Calculated properties

orthorhombic La2AlSn2 [#71] / r2SCAN meta-GGA / L* (CIELAB colour) 78 / a* coordinate in CIELAB color space 0.00 / yellowness (b*) 1 / CIELAB chroma C* 1
tetragonal Pd2AuBi2 [#127] / r2SCAN meta-GGA / L* (CIELAB colour) 82 / a* coordinate in CIELAB color space 1 / yellowness (b*) 0.00 / CIELAB chroma C* 1
orthorhombic Sc5HfRh6 [#65] / r2SCAN meta-GGA / L* (CIELAB colour) 71 / a* coordinate in CIELAB color space 10 / yellowness (b*) 14 / CIELAB chroma C* 17
tetragonal HfNi2Ga5 [#139] / r2SCAN meta-GGA / L* (CIELAB colour) 79 / a* coordinate in CIELAB color space 1 / yellowness (b*) 4 / CIELAB chroma C* 4
tetragonal TiTaMn2 [#123] / r2SCAN meta-GGA / L* (CIELAB colour) 79 / a* coordinate in CIELAB color space -1 / yellowness (b*) -3 / CIELAB chroma C* 3
LuAu3Al7 [R-3c] / r2SCAN meta-GGA / L* (CIELAB colour) 81 / a* coordinate in CIELAB color space 0.00 / yellowness (b*) 0.00 / CIELAB chroma C* 1
orthorhombic Ca2Au2Sn [#71] / r2SCAN meta-GGA / L* (CIELAB colour) 84 / a* coordinate in CIELAB color space 1 / yellowness (b*) 5 / CIELAB chroma C* 6
monoclinic Ta2VC2 [#12] / r2SCAN meta-GGA / L* (CIELAB colour) 75 / a* coordinate in CIELAB color space 0.00 / yellowness (b*) 3 / CIELAB chroma C* 3
tetragonal Zn2In2Ga [#127] / r2SCAN meta-GGA / L* (CIELAB colour) 96 / a* coordinate in CIELAB color space 0.00 / yellowness (b*) 0.00 / CIELAB chroma C* 0.00
orthorhombic Y2CoPtSi4 [#38] / r2SCAN meta-GGA / L* (CIELAB colour) 73 / a* coordinate in CIELAB color space -3 / yellowness (b*) 1 / CIELAB chroma C* 3
tetragonal HfNbZn2 [#123] / r2SCAN meta-GGA / L* (CIELAB colour) 74 / a* coordinate in CIELAB color space -1 / yellowness (b*) -2 / CIELAB chroma C* 2
orthorhombic BaLaAg10 [#47] / r2SCAN meta-GGA / L* (CIELAB colour) 86 / a* coordinate in CIELAB color space -1 / yellowness (b*) 9 / CIELAB chroma C* 9
cubic YFe4Al [#216] / r2SCAN meta-GGA / L* (CIELAB colour) 79 / a* coordinate in CIELAB color space -2 / yellowness (b*) 5 / CIELAB chroma C* 5
orthorhombic InGa2 [#65] / r2SCAN meta-GGA / L* (CIELAB colour) 96 / a* coordinate in CIELAB color space 0.00 / yellowness (b*) 0.00 / CIELAB chroma C* 0.00
cubic CoMnTe [#216] / r2SCAN meta-GGA / L* (CIELAB colour) 72 / a* coordinate in CIELAB color space -3 / yellowness (b*) -4 / CIELAB chroma C* 5
hexagonal Mg2Ni3Si [#194] / r2SCAN meta-GGA / L* (CIELAB colour) 79 / a* coordinate in CIELAB color space 2 / yellowness (b*) 8 / CIELAB chroma C* 9
cubic Sc6Mg2O [#225] / r2SCAN meta-GGA / L* (CIELAB colour) 77 / a* coordinate in CIELAB color space 7 / yellowness (b*) 12 / CIELAB chroma C* 13
monoclinic Ca2Ir2Sn [#15] / r2SCAN meta-GGA / L* (CIELAB colour) 73 / a* coordinate in CIELAB color space -3 / yellowness (b*) -1 / CIELAB chroma C* 3
rhombohedral Sc8CO3N4 [#166] / r2SCAN meta-GGA / L* (CIELAB colour) 49 / a* coordinate in CIELAB color space -8 / yellowness (b*) -7 / CIELAB chroma C* 10
monoclinic Ba2Zn2SnAs4 [#12] / r2SCAN+rVV10 / L* (CIELAB colour) 70 / a* coordinate in CIELAB color space 3 / yellowness (b*) -4 / CIELAB chroma C* 5
tetragonal ordered Zr0.5Ti0.5Zn [#123] / r2SCAN meta-GGA / L* (CIELAB colour) 78 / a* coordinate in CIELAB color space 3 / yellowness (b*) 2 / CIELAB chroma C* 3
tetragonal ordered Ag3In0.8Ga0.2 [#123] / r2SCAN meta-GGA / L* (CIELAB colour) 94 / a* coordinate in CIELAB color space -4 / yellowness (b*) 12 / CIELAB chroma C* 13
monoclinic Y2RuSnSi [#12] / r2SCAN meta-GGA / L* (CIELAB colour) 72 / a* coordinate in CIELAB color space 1 / yellowness (b*) -2 / CIELAB chroma C* 2
tetragonal Mg2Pd9As [#123] / r2SCAN meta-GGA / L* (CIELAB colour) 83 / a* coordinate in CIELAB color space 0.00 / yellowness (b*) 0.00 / CIELAB chroma C* 0.00
filled skutterudite PrOs4Sb12 / r2SCAN meta-GGA / L* (CIELAB colour) 74 / a* coordinate in CIELAB color space 0.00 / yellowness (b*) -4 / CIELAB chroma C* 4
orthorhombic Sr2SnN2 [#64] / r2SCAN meta-GGA / L* (CIELAB colour) 56 / a* coordinate in CIELAB color space -1 / yellowness (b*) -8 / CIELAB chroma C* 8
MgAu6Zn6 [P6/mmm] / r2SCAN meta-GGA / L* (CIELAB colour) 90 / a* coordinate in CIELAB color space 1 / yellowness (b*) 3 / CIELAB chroma C* 3
orthorhombic Pd3As2 [#72] / r2SCAN meta-GGA / L* (CIELAB colour) 81 / a* coordinate in CIELAB color space 0.00 / yellowness (b*) 3 / CIELAB chroma C* 3
orthorhombic TiFeSi2 [#55] / r2SCAN meta-GGA / L* (CIELAB colour) 75 / a* coordinate in CIELAB color space 1 / yellowness (b*) 2 / CIELAB chroma C* 2
Y3Pd3Al8 [C2/m] / r2SCAN meta-GGA / L* (CIELAB colour) 79 / a* coordinate in CIELAB color space 1 / yellowness (b*) 3 / CIELAB chroma C* 3
rhombohedral CaLaNiSi [#160] / r2SCAN+rVV10 / L* (CIELAB colour) 73 / a* coordinate in CIELAB color space 4 / yellowness (b*) 0.00 / CIELAB chroma C* 4
hexagonal ordered Hf0.5Ti0.5As [#187] / r2SCAN meta-GGA / L* (CIELAB colour) 73 / a* coordinate in CIELAB color space 5 / yellowness (b*) 4 / CIELAB chroma C* 6